First-principles data

Compound  Symmetry  Case  Theory  Local magnetic moment on Sn [μ_B]  Trace of the relaxation volume tensor [Å^3]  Closest Sn-B contact [Å]  Closest Sn-Hf contact [Å]
hexagonal hafnium diboride (HfB₂)  P6/mmm  single additional Sn atom, having taken the site of one B, which it pushed off  r²SCAN  0  32.5  2.11  2.65